Mo(cyclo[CCHCHCHCHCH])(CO)3 adsorbed on Mo(110) precovered with 11.4 O per nm², surface cell area 1.75 nm² by optB88-vdW//rev-vdW-DF2 (remark: the same calculation in rev-vdW-DF2 missed its lab check on clean surfaces; an adsorbate's ring lies on the surface, and has nearly left its metal; the layer has a lower arrangement that the search missed) → change in E_ads with respect to the pristine surface (positive = less strongly bound) 3.58 eV
indium zinc oxide (amorphous, 2 In per 1 Zn), O atom (bonded to 2 In and 1 Zn; to 2 In and 2 Zn without the defect; 2.88 Å from the defect) at interstitial H (charge +1; as a hydroxyl; nearest metals In at 2.6 Å, In at 2.6 Å, In at 2.7 Å, Zn at 2.8 Å and Zn at 2.9 Å) by HSE06 on r2SCAN geometries (remark: such values missed their lab check; a learned potential made the glass) → ¹⁷O quadrupolar coupling constant C_Q 3.85 MHz
Al(C₂H₅)₂ on the (001) face of Al/Cu-terminated η2-CuAl in the b < c < a setting by RPBE//rev-vdW-DF2 (remark: the same calculation in rev-vdW-DF2 missed its lab check) → energy of formation from Al(s), CH₄(g) and H₂(g) 3.07 eV
an O vacancy near the interface of La-doped HfO2/SiO2 on Si(001), 1.0 Å into the amorphous HfO2 from interface 2, the first interface of SiO2 with HfO2, total charge 0, reaction: the O vacancy + H2 → 2 H on its cations by HISS (remark: one path at one site in one model; not checked against measurements) → Ea,fwd 0.59 eV, reverse activation energy 1.28 eV, energy change of the reaction (products minus reactants) -0.69 eV
the aqueous conversion of [Fe(C2H7NO)(OH)(H2O)2]⁺ (distorted trigonal bipyramidal, quintet, ligand bound by 1 alcohol OH and 1 amine N, protonated at coordinated alcohol O) to [Fe(C2H7NO)(OH)(H2O)4]⁺ (octahedral, quintet, ligand bound by 1 amine N, protonated at alcohol O), balanced by liquid water; ligand, in any protonation state: ethanolamine by ωB97M-V/SMD//B3LYP-D4 with no outer waters (remark: not checked against measurements) → ΔG° at 25 °C 6.3 kJ mol⁻¹
amorphous Ga-Zn oxide (Ga:Zn = 1:2), O atom (bonded to 1 Ga and 2 Zn; 3.04 Å from the defect) at an O vacancy (charge 0; the missing O was bonded to 2 Ga and 2 Zn; nearest metals Ga at 1.5 Å, Zn at 1.5 Å, Ga at 1.9 Å, Zn at 2.9 Å and Ga at 3.5 Å) by LAK on r2SCAN geometries (remark: such values missed their lab check; a learned potential made the glass) → ¹⁷O quadrupolar coupling constant C_Q 3.00 MHz
α-Al2O3 (space group R-3c), Si on Al's site, net spin 1 μB at charge 0 and 0 μB at charge -1, in a metastable form at charge -1 by HSE06 (remark: one charge is never the lowest (negative U); such barriers missed their lab check, and real ones can be far lower) → electron capture barrier Eb (classical, CCD, initial charge state q = 0) 0.03 eV, activation barrier for capture of an electron at charge 0, Marcus model 0.03 eV
GaN(101̄0) with one NH₂ on each top Ga and one H on each top N, after 2.0 NH₂ per nm² are replaced by Br, 0.99 nm² surface cell by RPBE//r2SCAN+rVV10 → shift of the vacuum level from the unmodified surface, relative to the potential deep in the slab 0.83 eV
the gas-phase ligand exchange TaHI4 + SiH4 → TaH2I3 + SiH3I by CCSD(T)//ωB97X-D3(BJ) (remark: not checked against measurements; its basis overbinds saddles with such heavy atoms, so the barrier is probably too low) → enthalpy of the singlet transition state relative to the separated reactants at 298 K 76.1 kJ mol⁻¹
the gas-phase reaction V(vinyl)Cl3 → VCl3 + vinyl by a collision-limit estimate on CCSD(T)//PBE0-D3(BJ) (remark: not checked against measurements; the program warned about an electronic state) → upper-limit estimate of log10(k∞ / s⁻¹) at T = 200 °C -5.2, upper-limit estimate of log10(k∞ / s⁻¹) at T = 300 °C -1.1, upper-limit estimate of log10(k∞ / s⁻¹) at T = 400 °C 1.8
SiMe2(NMe2)2 adsorbed on bare hexagonal La2O3(0001), intact molecule, surface coverage 0.83 nm^-2 by RPBE-D3//r2SCAN+rVV10 (remark: not checked against measurements) → adsorption energy (negative if bound) -0.72 eV
MgO (magnesium oxide), iron interstitial defect (Feᵢ), charge state +2, 4 unpaired electrons by PBEsol (partly with r2SCAN force constants) + T-matrix (remark: not checked against measurements; the defect's scattering is probably a little low; a charged defect's resonance can depend on the cell's size; leaves out scattering by the defect's spin or reorientation) → lowest phonon resonance frequency (sharp or broad resonance) in the scattering phase shifts 1.9 THz
organosilicate glass (SiCOH) with one methyl group to three Si (modelled as Si30C10O55H30), reaction Si-CH3 + H2S → Si-SH + CH4 of one molecule with one Si-CH3 bond, at one 1.84 Å bond picked as typical, with the attacked Si bonded to 3 O and 1 C, and the leaving C to 3 H and 1 Si at angles of 110°, 111° and 111° to the bond by transition-state theory on r2SCAN+rVV10 (remark: not checked against measurements; the glass is a bond-switching model; the saddle has a second imaginary mode; no tunnelling or back reaction) → log₁₀(k0/s⁻¹) at 25 °C, with the zero-point term absorbed into the prefactor k0 12.2, log₁₀ of the elementary-step rate constant in s⁻¹ once the molecule has reached the bond, at 400 °C -9.5, log10 of the reaction rate per bond in s⁻¹ at 400 °C, in equilibrium with the gas at 1 bar -13.0, log₁₀(k0/s⁻¹) at 400 °C, with the zero-point term absorbed into the prefactor k0 11.7, log₁₀ of the elementary-step rate constant in s⁻¹ once the molecule has reached the bond, at 900 °C -0.6, log10 of the reaction rate per bond in s⁻¹ at 900 °C, in equilibrium with the gas at 1 bar -4.8
the gas-phase dissociative ionization e⁻ + Te(NEtMe)2 → Te(NEtMe) + NEtMe⁺ (rearranged) + 2 e⁻ by r2SCAN-D4//ωB97X-D3(BJ) (remark: not checked against measurements) → 0 K thermochemical limit for the reaction 6.81 eV
H₃PO₄-mediated Si–O bond cleavage of Si(OH)₃-OH in water, no extra explicit H2O, [etchant] = 1 M, associative mechanism by ωB97M-V/SMD//B3LYP-D4 (remark: this method missed its lab check) → free energy of the pre-reaction complex with respect to the isolated reactants at 25 °C 15.0 kJ mol⁻¹, free energy of TS1 (Si–O formation with H transfer) relative to the isolated reactants at 25 °C 60.1 kJ mol⁻¹, ΔG of the first intermediate (adduct) vs. separated reactants at 25 °C 33.5 kJ mol⁻¹, Gibbs free energy of the second intermediate (adduct) relative to the separated reactants at 25 °C 31.1 kJ mol⁻¹, ΔG‡(TS2) with respect to the separated reactants for Si–O bond scission at 25 °C 33.6 kJ mol⁻¹, relative Gibbs energy of the post-reaction complex (25 °C, separated reactants as zero) 3.2 kJ mol⁻¹
(V_S + Cl) near the interface of monolayer MoS₂ with an overlying amorphous SiO₂ film, 1.5 Å from interface 1 in monolayer MoS₂ by r2SCAN+rVV10 (remark: one site in one model; not checked against measurements) → binding energy Eb referenced to an isolated Cl atom, positive for a bound state, with the defect charge unchanged at 0 3.33 eV, binding energy (positive if bound) relative to a free Cl atom, Fermi level at the VBM of monolayer MoS₂ 4.55 eV, binding energy relative to a free Cl atom, positive if bound, Fermi level at the gap center of 1L MoS₂ 3.68 eV
AlAs (aluminum arsenide), tellurium–carbon complex (TeAs–CAs), charge 0, Cs symmetry, atom: the defect's C, with 4 Al as neighbours by r2SCAN (remark: further local modes may be missing) → largest eigenvalue of the on-site force-constant matrix (all other atoms held fixed) 15.6 eV/Å², on-site IFC (intermediate axis, other atoms fixed) 14.1 eV/Å², on-site IFC (softest axis, other atoms fixed) 13.8 eV/Å²
3C-silicon carbide, indium on the carbon site (InC), charge state +1, 2 unpaired electrons, free-carrier scattering neglected, defect concentration 1 × 10²⁰ cm⁻³ by HSE06 (partly with r2SCAN force constants) + T-matrix and Boltzmann transport (remark: the same calculation in r2SCAN missed its lab check on dopants that give free carriers; the defect's scattering is probably a little low; leaves out scattering by the defect's spin or reorientation; rough, as its electronic state depends on the k-points) → average phonon-defect scattering rate at 2 THz due to force-constant changes only 1.1 ns⁻¹, average phonon-defect scattering rate at 3 THz due to force-constant changes only 8.2 ns⁻¹, average phonon-defect scattering rate at 4 THz due to force-constant changes only 54 ns⁻¹, average phonon-defect scattering rate at 6 THz due to force-constant changes only 350 ns⁻¹, average phonon-defect scattering rate at 8 THz due to force-constant changes only 230 ns⁻¹, average phonon-defect scattering rate at 12 THz due to force-constant changes only 150 ns⁻¹
body-centered cubic tantalum, vacancy-mediated titanium diffusion on the tantalum sublattice, path: the lowest for long-range travel by PBEsol → barrier height for migration 0.74 eV
NbI₅* → NbI₄* + I* on Si-terminated NbSi₂(101̄2) with 5.2 I nm⁻² preadsorbed, surface cell area 1.53 nm² by harmonic transition-state theory on optB88-vdW//rev-vdW-DF2 (remark: the same calculation in rev-vdW-DF2 missed its lab check on clean surfaces' barriers; any barrier to entering the layer is left out; only an estimate, as no saddle converged; may be too fast, as any rise to the separated fragments isn't counted) → log10 of the probability of reaction per impinging gas molecule at 300 °C, provided the layer does not block it 0.0
Cu (copper) (space group Fm3̄m), randomly distributed substitutional Pt on Cu sites, N_defects/N_sites = 2.9/100 by PBEsol → D_calc 9.78 g/cm3, volume change relative to the perfect crystal with the same number of lattice sites (uncertainty at least 0.5 percentage points) 1.5 %
indium gallium oxide (amorphous, 1 In per 1 Ga), O atom (neighbours Ga at 1.80 Å (which has 4 O), In at 2.05 Å (5 O), In at 2.21 Å (6 O)), sample 8, generated by quenching, no defect introduced, smeared by 1 eV, energy axis anchored to the peak position measured for ZnO by r2SCAN with a full core hole (remark: not checked against measurements; a learned potential made the glass) → O K-edge absorption cross section at the 1st of 3 peaks 0.90 Mb, O K-edge XAS intensity at the top of peak 2 of 3 (as a cross section) 0.97 Mb, absolute height of the 3rd of 3 oxygen K-edge absorption peaks 0.69 Mb
bare InAs(110), etch step CH2F2(g) → CH2F (on 1 As) + F (on 1 In) (CH2F2 breaking its C-F bond), 1.57 nm² cell by r2SCAN+rVV10 (remark: not checked against measurements) → E_ads of the reactant (negative if bound) -0.38 eV, product energy minus the sum of the isolated reactant energies -0.73 eV
Ru2Al3 (space group I4/mmm), free-standing 2.14 nm thick (001) film, 15 atomic layers, both faces Al-terminated and cut 1.26 Å above the next Ru layer by r2SCAN → relaxed interlayer distance between layers 1 and 2 from the top 1.159 Å, relaxed interlayer distance between layers 2 and 3 from the top 1.558 Å, relaxed interlayer distance between layers 3 and 4 from the top 1.486 Å